First-principles data

Q: What does r2SCAN+rVV10 give for a wurtzite Al$_{0.67}$Sc$_{0.33}$N(0001) capacitor with short-circuited Mo(110) electrodes (8 cation planes thick, ordered alloy with zigzag chains of the rarer cation, bcc Mo strained to fit the film, abrupt single-domain model, with Hf in place of all the outermost cations at its top interface, polarized away from the top interface, planes counted from the interface that the polarization points away from) (remark: not checked against measurements)?
A: The local density of states at the Fermi energy in cation plane 1 is 0.27 per eV per cation, the local density of states at the Fermi energy in cation plane 2 is 0.019 per eV per cation, the local density of states at the Fermi energy in cation plane 3 is 0.0014 per eV per cation, the local density of states at the Fermi energy in cation plane 4 is 0.00019 per eV per cation, the local density of states at the Fermi energy in cation plane 5 is 0.00026 per eV per cation and the local density of states at the Fermi energy in cation plane 6 is 0.0013 per eV per cation.

Q: What does r²SCAN give for Si-site Ti impurity at the 90-degree Shockley partial dislocation in Si (space group No. 227) (Burgers vector 1/6⟨112⟩, line along ⟨110⟩, glide plane (111), core structure: glide set, with the single-period reconstruction, one defect per 15.4 Å of line)?
A: The shortest interatomic distance to Ti at the core in charge state 0 is 2.48 Å, the q_Löwdin(Ti) at the dislocation core, defect charge q = 0 is 0.77 e, the distance of the lowest-energy site from the dislocation core centre, charge state 0 is 0.9 Å and the excess Voronoi cell volume in the defect-free core at its preferred segregation site (charge state 0) is -1.2 %.

Task: estimate the r²SCAN result for an O atom (bonded to 1 In and 2 Ga; 3.98 Å from the defect) at an O vacancy holding two H (charge +2; as one H on metal and a hydroxyl; the missing O was bonded to 1 In and 2 Ga; nearest metals Ga at 1.8 Å, Ga at 2.0 Å, In at 2.6 Å, In at 3.3 Å and In at 3.3 Å) in amorphous In-Ga oxide (In:Ga = 2:1) (remark: such values missed their lab check; a learned potential made the glass; includes a lasting rearrangement of the glass).
Answer: nuclear quadrupole coupling constant C_Q of ¹⁷O 4.38 MHz and η$_{Q}$ 0.71

Q: What does r2SCAN+rVV10 give for a 2-atom Sb cluster on monolayer 1T-HfS2 (unreacted with the surface) (remark: this method missed its lab check)?
A: The relative energy of the upright or heaped isomer with respect to the flat-lying isomer is 0.08 eV.

Q: What does r2SCAN on HSE06 geometries give for Tc on the Si site ($\mathrm{Tc_{Si}}$) in alpha-quartz SiO$_{2}$ (space group No. 154) (charge -1, spin 2, about C2 symmetry, nucleus: Si with 4 O at 1.57 to 1.63 Å, 3.29 Å from the atom with the most spin, mean of 2 alike)?
A: The Voronoi spin population of the atom is 0.015 electrons.

Q: What does r2SCAN molecular dynamics give for the recoil ejection of H from the surface of AlN(0001) terminated by OH on 75 % and H$_{2}$O on 25 % of the top-layer Al atoms (one trajectory with 6.205 eV imparted along the outward normal to the topmost atom, H, held to the surface by 1 H-O bond, 1.00 nm² surface cell at 0 K)?
A: The magnetisation integrated within the H's atomic spheres at t = 1.64 fs is 0.00 μ_B, the magnetisation integrated within the H's atomic spheres at t = 3.81 fs is 0.00 μ_B, the magnetisation integrated within the H's atomic spheres at t = 8.42 fs is 0.33 μ_B, the magnetisation integrated within the H's atomic spheres at t = 15.3 fs is 0.38 μ_B, the magnetisation integrated within the H's atomic spheres at t = 21.46 fs is 0.38 μ_B and the magnetisation integrated within the H's atomic spheres at t = 28.45 fs is 0.38 μ_B.

Task: estimate the r2SCAN ΔSCF on r2SCAN+rVV10 geometries result for a C atom (bonded to H, O and 2 C; C-O 1.43 Å, C-C 1.51 to 1.52 Å; one of 3 alike) of intact adsorbed Hf(OiPr)4 on clean Ru(0001) (θ = 0.63 nm⁻²) (remark: not checked against measurements).
Answer: core-level C 1s binding-energy shift (relative to C bonded to H, O and 2 C in gaseous Hf(OiPr)4, after adding the adsorbate-free surface's work function) -0.46 eV, initial-state part of the C 1s shift (relative to C bonded to H, O and 2 C in gaseous Hf(OiPr)4, after adding the adsorbate-free surface's work function) 1.53 eV and final-state (screening) part of the C 1s shift (relative to C bonded to H, O and 2 C in gaseous Hf(OiPr)4, after adding the adsorbate-free surface's work function) -1.99 eV

Task: estimate the r2SCAN+rVV10 result for the IrO$_{2}$/o-Hf$_{0.5}$Zr$_{0.5}$O$_{2}$/IrO$_{2}$ stack in short circuit ((001)-oriented Pca2_1 film, O-terminated (100) electrodes) (8 cation planes thick, ordered alloy, rutile IrO2 strained to fit the film, abrupt single-domain model, polarization counted from cubic fluorite, with 1/2 O removed for each outermost cation at its top interface) (remark: not checked against measurements; an electrode reconstructed).
Answer: polarisation-induced change in mean electron barrier Δφ$_{n}$ (both interfaces, up state minus down state) 0.79 eV, [E(P↑) − E(P↓)]/A 0.27 J/m2 and top-electrode bias that makes the up and down polarization states degenerate, to first order -0.39 V

Task: estimate the r²SCAN result for cleavage along the (101) plane of TiBaO$_{3}$ (space group No. 99) (tetragonal perovskite structure, fracture between layers 0.05 Å apart, O on both new surfaces) (remark: in r2SCAN the structure is unstable, or nearly so, even before it's strained; may depend on the slab's thickness).
Answer: max. atomic magnetic moment (rigid cleavage, fully separated) 0.32 μ_B

Q: What does r2SCAN+rVV10 give for the etch step (*C)2CH2 → the surface without it + CH2(g) (CH2 leaving; once the site has reacted with 1 H2) on H-terminated diamond(111) with a single H on every uppermost C atom (cell area 0.88 nm²) (remark: this method missed its lab check on barriers; a spin crossing wasn't calculated; the path was followed in a higher electronic state)?
A: The E$_{act}$ is 3.94 eV, the backward activation energy E$_{a}$,b (adsorbed products as reference) is 0.43 eV and the ΔE$_{overall}$ (maximum of later-state minus earlier-state energy, incl. desorption) is 3.94 eV.

Task: estimate the HSE result for F on O's site next to a vacancy of O in alpha-Al2O3 (space group R-3c) (net spin 0 μB at charge +3 and 1 μB at charge +2, in a metastable form at charge +2) (remark: the pair isn't bound at some charges).
Answer: total mass-weighted distortion ΔQ (+3/+2) 2.11 amu^½ Å and largest atomic displacement between the +3 and +2 charge states 0.23 Å

Q: What does harmonic transition-state theory on rev-vdW-DF2 give for Cl transfer to the surface (SiH$_{2}$Cl$_{2}$* → SiH$_{2}$Cl* + Cl*) on the Si-terminated NbSi$_{2}$(10-12) slab with a preadsorbed Nb layer of 16.9 atoms nm⁻² (supercell area of 1.53 nm²) (remark: this method missed its lab check on clean surfaces' barriers; the layer has a lower arrangement that the search missed; the surface itself rearranges; the layer is metastable; further bonds break past the saddle)?
A: The log10 of the reactive sticking coefficient at 300 °C is 0.0.

Task: estimate the r2SCAN+rVV10 result for N$_{2}$H$_{4}$ on mono-Cl-terminated Ge(100)-(2×1), both dimer atoms carrying one Cl each (adsorbed without dissociation, 0.78/nm²).
Answer: Bader net charge on the adsorbed molecule or its fragments 0.25 e and adsorbate-induced shift of the vacuum level -0.43 eV

Task: estimate the GGA-PBEsol result for the band of the La-O stretch of O bonded to La and Mo (mixed with the antisymmetric La-O stretch of O bonded to three La and Mo; the lower in wavenumber of 2 such; 2 modes per cell) at the reacting site after the step MoO2Cl2 → MoO2Cl* + Cl* on bare h-La$_{2}$O$_{3}$(0001) (1.2 nm² surface cell) (remark: the product may have lower forms).
Answer: average bond length for the stretching mode 2.394 Å

Q: What does r2SCAN ΔSCF on HSE06 geometries give for a Si atom (bonded to 4 O at 1.62 to 1.64 Å; 5.4 Å from the defect's centre; 4.0 Å into the amorphous SiO2 from the other interface) at interstitial H (charge +1; 4.7 Å into the amorphous SiO2 from the interface) in a stack of SiO$_{2}$/Si(001) at 1.5% biaxial tensile strain (remark: atoms' shifts narrowly missed their lab check; one small model of the interface; the frozen core made Si's shifts 12% too large in test molecules; includes this model's interface dipole)?
A: The Si 2p XPS chemical shift from the mean binding energy inside the defect-free silicon is 5.12 eV.

Q: What does RPBE on rescaled rev-vdW-DF2 geometries give for diffusion of O toward the bulk at the Ni/Si-terminated NiSi(010) surface (a, b, c labelled so that b < a < c, most weakly bound adatom of the O layer at 10.4 atoms per square nanometre (6 per cell), all other adatoms left adsorbed, from the lowest-energy site no deeper than 2.15 Å to the lowest-energy site between 2.15 and 4.3 Å deep) (remark: not checked against measurements; a whole plane shifted sideways, so it may depend on the slab's size; metastable, as a structure with another adatom moved lies lower)?
A: The overall ΔE‡ (no ZPE correction) is 1.95 eV.